r2SCAN+rVV10 gives a (1 1 0)-oriented surface of Bi2MgS4 (Fd-3m) a surface energy σ of 0.54 J/m².